First-principles data

r2SCAN gives SrMgSn3 intermetallic (space group I-4m2) a reflectivity (450 nm) of 63 %, a reflectivity (550 nm) of 60 %, a reflectivity (633 nm) of 53 % and a reflectivity (650 nm) of 53 %.

r2SCAN gives ScFeGa3 intermetallic (space group Pm-3m) a magnetic moment of 0.00 μB per atom.

r2SCAN predicts that MgPd2Zn (space group P4/mmm) has an unscreened Drude plasma energy of 6.98 eV, an unscreened plasma energy (minimum over polarisation directions) of 6.19 eV, a plasmonic quality factor −ε1/ε2 at 633 nm of 0.75, a solar absorptance of an opaque sample of 31 %, a VLT (10 nm film) of 38 % and a width of the hyperbolic region of 0.00 eV.

r2SCAN gives YMg4Zn2 intermetallic (space group P4_2/mnm) a Vzz at the Y nucleus of -1.01 ×10²¹ V/m², an EFG asymmetry (Y) of 0.17, a Vzz at the Mg nucleus of 0.65 ×10²¹ V/m², an EFG asymmetry (Mg) of 0.07, an abs(CQ) for Mg of 3.14 MHz and a position of the highest-frequency peak in the magnesium NQR spectrum of 0.941 MHz.

r2SCAN gives Ag2HgSiS4 (space group Pmn21) an effective mass of electrons of 0.22 m_e.

r2SCAN gives the lithium barium plutonium oxide LiBaPuO3 (space group P2_1/m) an electron mass parallel to the b-axis of 0.41 m_e, a me* at 8° from c of 0.51 m_e and an effective mass of conduction electrons along a direction inclined 8° to the reciprocal lattice vector a* of 5.1 m_e.

r²SCAN+rVV10 shifted to the HSE06 gap predicts that C12H8Br2N2O2Os (space group Pc) has an E_onset (direct absorption, α = 1/μm) of 2.94 eV, a calculated offset of the absorption onset above the band gap of 0.10 eV, an E_onset (direct absorption, α = 10/μm) of 3.17 eV, a direct absorption coefficient at 589 nm of 0.00 per μm and a theoretical maximum power conversion efficiency of a 0.5 μm thick solar cell from direct absorption of 4.0 %.

r2SCAN gives Y3Ir2Au intermetallic (space group P4/mmm) a mean atoms-in-molecules (AIM) basin volume for Y of 14.3 Å3, a mean atoms-in-molecules (AIM) basin volume for Ir of 27.3 Å3 and a mean atoms-in-molecules (AIM) basin volume for Au of 28.4 Å3.

r²SCAN+rVV10 predicts that AmO2(H2AsO4)2·H2O (space group C2/c) has a mean atoms-in-molecules (AIM) basin volume for Am of 13.8 Å3, a mean atoms-in-molecules (AIM) basin volume for H of 1.6 Å3, a mean atoms-in-molecules (AIM) basin volume for As of 7.6 Å3 and a mean atoms-in-molecules (AIM) basin volume for O of 15.2 Å3.

r2SCAN predicts that MoPd4Pt5 (space group P4/mmm) has an unscreened Drude plasma energy of 6.01 eV, an unscreened plasma energy (minimum over polarisation directions) of 3.74 eV, a plasmonic quality factor −ε1/ε2 at 633 nm of 0.89, a solar absorptance of an opaque sample of 22 %, a VLT (10 nm film) of 17 % and a width of the hyperbolic region of 0.00 eV.

r2SCAN gives KNaGdNbO5 (space group P4/nmm) an effective mass of conduction electrons within the a–b plane of 0.78 m_e and a me*[001] of 1.1 m_e.

r2SCAN predicts that CoPd12Sn3 (space group P4/mmm) has a ρλ figure of merit along the worst transport axis of 38.1 ×10⁻¹⁶ Ω m² and a degree of spin polarization of the current of 19 %.

r²SCAN+U+rVV10 predicts that the potassium titanium tin chloride KTiSn2Cl8 (space group P2/m) has an atomic volume of 28.4 Å^3/atom.

r2SCAN gives the silver tungsten oxide Ag2W2O7 (space group P-1) a hull distance of 0.0 meV atom⁻¹, a cohesive energy of 5.52 eV atom⁻¹, a density of 7.68 g cm⁻³ and a formation energy with SOC of -1.734 eV atom⁻¹.

r2SCAN gives Ca2PtCu intermetallic (space group P2_1/m) a shear modulus μ of 26.8 GPa, a tensile modulus of 69.0 GPa, a Poisson's coefficient ν of 0.29, a density of 6.09 g cm⁻³, a bulk modulus under hydrostatic loading of 53.0 GPa and a universal anisotropy index A^U of 0.23.

r²SCAN+rVV10 predicts that BN2H7 (space group Pbcn) has an electron mass parallel to the b-axis of 0.55 m_e, a conduction-band effective mass along a of 0.86 m_e and a me*[001] of 1.0 m_e.